DFT results

According to r2SCAN, Sc2TiCo3 in Cmmm has a density of states at the Fermi energy of 0.34 per eV per atom.
According to r2SCAN+U, orthorhombic lead magnesium nickel oxide PbMgNiO₄ in Imma, #74 has an occupation n_6s per Pb atom of 0.9, a barycentre of the filled part of the Pb 6s band referenced to the valence band edge Ev of -7.58 eV, an occupation n_6p per Pb atom of 0.9, a barycentre of the filled part of the Pb 6p band referenced to the valence band edge Ev of -4.22 eV, an occupation n_3d per Ni atom of 8.2 and a barycentre of the filled part of the Ni 3d band referenced to the valence band edge Ev of -2.61 eV.
At the r2SCAN+rVV10 level, monoclinic Eu₂SiSe₄ in P2₁/m, #11 shows an energy offset ΔE to the next same-spin valence band of 0.00 eV and an energy offset to the valence-band maximum of the other spin channel of 1.89 eV.
According to r2SCAN, trigonal strontium vanadium oxide SrV₂O₆ in P-31m, #162 has an electron band mass of 1.80 mₑ.
At the r2SCAN level, monoclinic intermetallic Zr₂Ta₃Ga₄ in P2₁/c, #14 shows a N_4d(EF) of Zr in states/(eV·Zr atom) of 0.73, a N_5d(EF) of Ta in states/(eV·Ta atom) of 0.77, a N_4s(EF) of Ga in states/(eV·Ga atom) of 0.009 and a N_4p(EF) of Ga in states/(eV·Ga atom) of 0.12.
At the HSE06 level, hexagonal Ta₃Sb₂S₆ in P6₃/mcm, #193 shows a theoretical band-gap energy of 0.00 eV.
According to r2SCAN, Ba4Nd4Zn3PtO15 in P63mc has a mean Bader charge on barium atoms of 1.56 e, a mean Bader charge on neodymium atoms of 2.17 e, a mean Bader charge on zinc atoms of 1.22 e, a mean Bader charge on platinum atoms of 1.49 e and a mean Bader charge on oxygen atoms of -1.34 e.
According to r2SCAN+rVV10, monoclinic thallium silver neptunium selenide Tl₂Ag₂NpSe₄ in C2/m, #12 has a principal component of the electric field gradient at the thallium site of -3.95 ×10²¹ V/m², an asymmetry parameter η of the Tl EFG tensor of 0.11, a principal component of the electric field gradient at the silver site of 0.82 ×10²¹ V/m² and an asymmetry parameter η of the Ag EFG tensor of 0.19.